{"formula": "thortveitite-type Sc2Ge2O7", "sg": "C2/m", "case": "B substituting for Ge, 1 in 6", "xc": "PET-OMat-S (machine-learned potential)", "substitution energy [eV]": 0.55}
{"formula": "FeSc2Ge2", "sg": "Immm", "xc": "DFT-r2SCAN", "lattice constant a [Å]": 3.914, "lattice constant b [Å]": 5.483, "lattice constant c [Å]": 8.177, "density [g/cm³]": 5.508, "mean distance to the nearest neighbour [Å]": 2.577, "mean distance from Ge to its 10 nearest neighbours [Å]": 2.750}
{"formula": "ordered ZrS1.5Te0.5", "sg": "C2/m", "case": "Sb_S (site 2 of 3), sublattice concentration 1/18", "xc": "rVV10", "substitution energy [eV]": 2.78}
{"formula": "(101) Ru4Ta5W surface", "sg": "P4/mmm", "case": "9.4 Å thick layer", "xc": "DFT-r2SCAN", "mean distance to the nearest neighbour [Å]": 2.642, "distance between the film's outermost nuclei [Å]": 8.287, "shortest distance between two atoms [Å]": 2.535}
{"formula": "NiRu2", "sg": "Cmcm", "case": "Co_Ni, sublattice concentration 1/12", "xc": "DFT-HSE06", "density of states within about 0.4 eV of the Fermi level [states/eV per atom]": 0.803}
{"formula": "TaNbNi2Al4", "sg": "Cm", "xc": "DFT-r2SCAN", "lattice constant a [Å]": 8.964, "lattice constant b [Å]": 3.765, "lattice constant c [Å]": 7.602}
{"formula": "(0001) Ga2Mn2Sn surface", "sg": "P-3m1", "case": "5.0 Å thick layer", "xc": "PBEsol+SOC", "surface energy [J/m²]": 1.48}
{"formula": "InN6Sc2Y3", "sg": "Cm", "case": "C_N (next to 2 In, 3 Sc and 1 Y), sublattice concentration 1/12", "xc": "DFT-r2SCAN", "calculated widest gap near the Fermi level [eV]": 0.766, "calculated gap between filled and empty levels [eV]": 0.000}
{"formula": "(11-20) CsS2Yb surface", "sg": "R-3m", "case": "4.0 Å thick layer", "xc": "SCAN+rVV10", "remark": "doubtful: it includes the strain energy of another functional's geometry", "surface energy [J/m²]": 0.46}
{"formula": "Ge4Zr5", "sg": "P63/mcm", "case": "Mo_Zr (8-fold site), sublattice concentration 1/20", "xc": "DFT (LDA)", "density of states within about 0.4 eV of the Fermi level [states/eV per atom]": 0.449}
{"formula": "(10-10) AuMg3Pd2Y3 surface", "sg": "P-62m", "case": "12.9 Å thick layer", "xc": "r²SCAN+SOC", "surface energy [J/m²]": 1.23}
{"formula": "HgPPd5", "sg": "P4/mmm", "xc": "DFT-r2SCAN", "density of states within about 0.4 eV of the Fermi level [states/eV per atom]": 0.382}
{"formula": "ordered RhPSe0.25S0.75", "sg": "R3", "xc": "DFT-HSE06", "density [g/cm³]": 6.498, "mean distance to the nearest neighbour [Å]": 2.222, "lattice constant a [Å]": 8.032, "lattice constant c [Å]": 9.753, "mean distance from Se to its 4 nearest neighbours [Å]": 2.388, "mean distance from S to its 4 nearest neighbours [Å]": 2.341}
{"formula": "Mn2O6Ti", "sg": "P-31m", "xc": "DFT (LDA)", "remark": "not the ground state", "largest spin moment on one atom [μB]": 2.792}
{"formula": "C3Nb4V2", "case": "(10-10)-oriented film, film thickness ca. 9 Å, Miller–Bravais indices {11-20} in the hexagonal parent, Hf substitution at the outermost Nb positions", "xc": "DFT-r2SCAN", "density of states within about 0.2 eV of the Fermi level [states/eV per atom]": 0.624}
{"formula": "Ti2NbMoSe8", "sg": "P1", "case": "Bi substituting for Se (site 1 of 4), 1 in 32", "xc": "PET-OMAD-S (machine-learned potential)", "remark": "doubtful: it includes the strain energy of another functional's geometry", "substitution energy [eV]": 1.42}